Computed values

GaAlNP [P3m1], biaxial ε∥ = +0.8%, (0001) plane / PBE+D3(BJ) / cell volume per atom 15 Å³ per atom
Co2AgPd2Si5 [P4mm] / WC / electronic density of states near the Fermi level (within about 0.2 eV) 0.511 states/eV per atom
Rh [Fm-3m] / SevenNet-0 (machine-learned potential) / bulk modulus B0 253 GPa [experimental value: bulk modulus 270.4 GPa (298 K, isothermal)]
FeSi [F-43m] / r2SCAN / electronic density of states near the Fermi level (within about 0.2 eV) 0.927 states/eV per atom / average band velocity magnitude at EF 4.872 10⁵ m/s / spin polarization around the Fermi energy -48.03 % / maximum spin magnetic moment on a single atom 2.476 μB
Hf3Ti3Al6C10 [P-3m1] / r2SCAN / electronic density of states near the Fermi level (within about 0.4 eV) 0.108 states/eV per atom
PtS [P42/mmc], +2% biaxial strain in the (001) plane / GFN1-xTB (tight binding) (remark: doubtful: it relaxed to a cell whose proportions differ from the given one's by over 8%) / lowest zone-center optical phonon frequency (negative if imaginary) 76.80 cm⁻¹
TiSiC2 [P3m1] / LAK (remark: doubtful: it includes the strain energy of another functional's geometry) / formation energy per atom -0.2 eV atom⁻¹
MnSiN2 [Pna2_1], FM spin arrangement / r2SCAN / net spin moment 1.2 Bohr magnetons per atom
wurtzite GaN / GW (G₀W₀@PBE) / calculated Eg 2.8 eV [experimental value: band gap 3.5 eV (wurtzite, 300 K)]
Al5Cl9 [R-3c], under 6 GPa pressure / r2SCAN / effective mass of electrons 0.45 mₑ
SnGe3O8 [C2/m] / rev-vdW-DF2 / calculated minimum direct band gap 0.914 eV
Hf2TiNbO8 [Cm] / r2SCAN+rVV10 (remark: doubtful: it includes the strain energy of another functional's geometry) / formation energy per atom -3.4 eV atom⁻¹
LaYO3 [P3m1] / PBEsol / static dielectric constant κ 22 [experimental value: LaYO3 (Pnma): static permittivity 29 (film, La2O3 and Y2O3 combined 1:1)]
Ag2V3S6Te [P-62m], uniaxial [1-100] strain of +1.2% / MS2 / electronic density of states near the Fermi level (within about 0.4 eV) 0.455 states/eV per atom
Hf3N4 [I-43d], +2.4% biaxial strain in the (001) plane, other dimensions held / PBEsol / average in-plane stress (tensile positive) 7.198 GPa
Zn2SSe [P3m1] / PBE / formation energy per atom -0.8 eV atom⁻¹
wurtzite AlN / PBE / theoretical density 3.197 g/cm³ / mean NN distance 1.903 Å / lattice parameter a 3.130 Å / unit cell dimension c 5.018 Å / average of the 4 shortest interatomic distances from the Al site 1.906 Å [experimental value: density 3.3 g/cm³ (ceramic, AlN > 97%), a = 3.11, c = 4.97 Å (wurtzite)]
In5P2AsSb2 [Cm] / PBEsol / cell volume per atom 29 Å³ per atom
SiPCl [P1], +1.6% uniaxial strain along [001] / PBEsol+D3(BJ) / harmonic mean of the directional hole effective masses 0.369 mₑ
PtPdNi2Ge4 [Pm], (001) plane strained biaxially by +2.4%, remaining dimensions unchanged / PBE / electronic density of states near the Fermi level (within about 0.2 eV) 0.281 states/eV per atom
Li2TaSbO6 [R3] / PBEsol / C33 268.0 GPa / C44 117.9 GPa / Voigt-Reuss-Hill Poisson ratio ν_VRH 0.204 / speed of sound (longitudinal, polycrystalline) 6.433 km/s / vt (polycrystal) 3.923 km/s / elastic Debye temperature θD 587.5 K
ordered SnS0.5Se0.5 [Pmn2_1], biaxial ε∥ = +3%, (010) plane / rev-vdW-DF2 / effective mass of electrons 0.24 mₑ
4H-ZnS [P63mc], +1.6% biaxial strain in the (10-10) plane / PBEsol / unit cell dimension c 12.58 Å / theoretical density 4.140 g/cm³ / mean NN distance 2.325 Å / shortest Zn–X distance (X in the first shell) 2.324 Å / longest Zn–X distance (X = first-shell neighbor) 2.344 Å / strain component in the direction normal to (10-10) -1.322 % [experimental value: unstrained ZnS (4H, P63mc): a = 3.82, c = 12.48 Å; unstrained ZnS (phase not stated): density 4.06 g/cm³ (single crystal, synthetic)]
ScInN2 [P4/mmm], +3% uniaxial strain along [001], other dimensions held / PBEsol / strain energy Es 8.765 meV atom⁻¹ / longitudinal stress in uniaxial tension (+) or compression (−) 7.762 GPa
ReSeTe [R3m] / rev-vdW-DF2 / cell volume per atom 22 Å³ per atom
wurtzite CdTe / revPBE / C33 56.71 GPa / C44 10.76 GPa / Voigt-Reuss-Hill Poisson ratio ν_VRH 0.324 / speed of sound (longitudinal, polycrystalline) 3.024 km/s / vt (polycrystal) 1.543 km/s / elastic Debye temperature θD 153.7 K [experimental value: CdTe (phase not stated): Debye temperature 158 K (bulk value); CdTe (zincblende, F-43m): Poisson's ratio 0.41, longitudinal speed of sound 3.35 km/s, transverse speed of sound 1.7 km/s (300 K)]
open-framework Si (Si24), uniaxial [010] strain of -3.6% / vdW-DF-C09 (remark: doubtful: the gap is so narrow that the bands may be inverted) / effective mass of electrons 0.33 mₑ [experimental value: unstrained Si (phase not stated): electron mass 0.19 m_e (light electrons (smaller of two masses))]
Ba3CdV2O9 [P-3m1] / PBE+U / maximum spin magnetic moment on a single atom 0.000 μB
ordered Ta0.5Nb0.5P [P-6m2] / PBE (remark: without LO-TO splitting) / highest phonon wavenumber at q = 0 (without LO–TO splitting) 392 cm⁻¹
GaAlN2 [P3m1], +2% biaxial strain in the (0001) plane / PBE / strain component in the direction normal to (0001) -0.969 %
WHfS4 [Cmmm] / r2SCAN+rVV10 / calculated Eg 0.0 eV
ordered SnS0.5Te0.5 [P4/mmm] / PBEsol / cell volume per atom 28 Å³ per atom